Simulation summary

Formula & Case & Functional & Remark & Result \\
\hline
c-[C(CH(CH$_{3}$)$_{2}$)CHCHC(CH$_{3}$)(O)CHCH]* + O* → c-[C(C(CH$_{3}$)$_{2}$)CHCHC(CH$_{3}$)(O)CHCH]* + OH* on Ru(10$\bar{1}$1) & - & RPBE//rev-vdW-DF2 & not checked against measurements & reaction energy E$_{rxn}$, non-interacting separate adsorbates 0.50 eV \\
surface reaction CH$_{3}$CH$_{2}$OH* → CH$_{2}$CH$_{2}$OH* + H* over Rh(111) in the presence of 1.9 adsorbed acac groups per nm² & 1.57 nm² cell, acac: acetylacetonate & RPBE//rev-vdW-DF2 & not checked against measurements & reaction energy E$_{rxn}$, non-interacting separate adsorbates 0.40 eV \\
the reaction Hf(CH3O)(MeCp)2* → Hf(MeCp)2* + CH3O* on Hf/N-terminated HfN(100) & - & RPBE//rev-vdW-DF2 & this method puts whole depositions too far uphill & reaction energy E$_{rxn}$, non-interacting separate adsorbates -0.18 eV \\
decomposition of SiHCl$_{3}$* to SiHCl$_{2}$* + Cl* on Ni/Si-terminated NiSi(111) preloaded with 1.9 (EtCp)/nm² & periodic surface cell of 1.54 square nanometres & rev-vdW-DF2 & not checked against measurements & reaction energy E$_{rxn}$, non-interacting separate adsorbates -1.49 eV \\
adsorbed CH$_{3}$CHNCH$_{3}$ → adsorbed CH$_{3}$CNCH$_{3}$ + adsorbed H on θ-CuAl$_{2}$(101) with Al/Cu termination & - & r2SCAN+rVV10//rev-vdW-DF2 & not checked against measurements & reaction energy E$_{rxn}$, non-interacting separate adsorbates -0.03 eV \\
reaction Pt(CH3)2(cod)* → Pt(cyclo[CH2CH2CHCHCH2CHCHCH])(CH3)2* + H* on Pt(111) & cod: 1,5-cyclooctadiene & rev-vdW-DF2 & this method puts whole depositions too far uphill; an adsorbate's ring lies on the surface, and has nearly left its metal & reaction energy E$_{rxn}$, non-interacting separate adsorbates -0.47 eV \\
dissociation of adsorbed SiHCl$_{3}$ into SiHCl$_{2}$* and Cl* on Si-terminated CoSi$_{2}$(111) bearing 1.8 PF$_{3}$ per nm² & periodic surface cell of 1.12 square nanometres & rev-vdW-DF2 & not checked against measurements & reaction energy E$_{rxn}$, non-interacting separate adsorbates -0.60 eV \\
HfAl$_{2}$O$_{5}$ with an amorphous structure & reaction Hf-O + HCl → Hf-Cl + H-O of one molecule with one Hf-O bond, arithmetic mean across 3 typical bonds & PBE0-D3(BJ) on r2SCAN+rVV10 geometries & the same calculation in r2SCAN+rVV10 missed its lab check on reaction energies; a learned potential made the glass; the search is unsure in glasses with a metal; many such bonds gave no path; at some sites the attacked bond doesn't fully break & Δ$_{r}$E relative to the infinitely separated molecule and glass, negative if exoergic 1.45 eV \\